Compound, Symmetry, System, Theory, Result
Ce3ZrO8, P4/mmm, started as P-4m2, SevenNet-0+D3(BJ) (machine-learned potential), atomic volume 13 Å³/atom
Ba2TiSnO6, P4/mmm, biaxially strained by -2.4% in the (100) plane, r2SCAN, calculated Eg^dir 2.494 eV